1. PtCuAl4 (R-3m): r²SCAN+SOC DOS near EF (about ±0.2 eV) 0.334 states/eV per atom
2. ordered W0.75Mo0.25Si2(010) surface (Cmmm), 3.9 Å thick film: PBEsol DOS near EF (about ±0.2 eV) 1.089 states/eV per atom
3. CsCl-type MgAu: PBE DOS near EF (about ±0.2 eV) 0.289 states/eV per atom, mean Fermi velocity ⟨vF⟩ 13.37 10⁵ m/s
4. ordered Zr0.5Ti0.5(10-10) surface (P-3m1), 10.5 Å thick film: PBE DOS near EF (about ±0.2 eV) 1.483 states/eV per atom
5. orthorhombic NiGe (Pnma), (010) surface, 6.9 Å film: RPBE DOS near EF (about ±0.2 eV) 0.521 states/eV per atom
6. PdNiGeSi (Pmm2): PBEsol DOS near EF (about ±0.2 eV) 0.293 states/eV per atom, mean Fermi velocity ⟨vF⟩ 6.492 10⁵ m/s, modulus of rigidity (Hill average) 44.14 GPa, polycrystalline Young's modulus (Hill) 121.4 GPa, νH 0.376, aggregate compressional wave velocity VP 5.188 km s⁻¹
7. CoSi2, thin film exposing the (111) face, t ≈ 9 Å, outermost Si atoms replaced with Ti: PBE DOS near EF (about ±0.2 eV) 0.918 states/eV per atom
8. C54 TiGe2: vdW-DF-cx DOS near EF (about ±0.2 eV) 0.357 states/eV per atom
9. fcc Co(001) surface, 15.6 Å thick film: PW91 DOS near EF (about ±0.2 eV) 1.121 states/eV per atom, spin polarization near the Fermi level -74.77 %, maximum local spin moment 1.843 Bohr magnetons
10. corundum-type Ti2O3 (R-3c), (0001) surface, 4.7 Å film: PBE DOS near EF (about ±0.2 eV) 0.662 states/eV per atom
11. Ni3Si (Pm-3m): PBEsol (remark: doubtful) DOS near EF (about ±0.2 eV) 0.452 states/eV per atom
12. η-Hf3N2 (R-3m): PBE DOS near EF (about ±0.2 eV) 0.310 states/eV per atom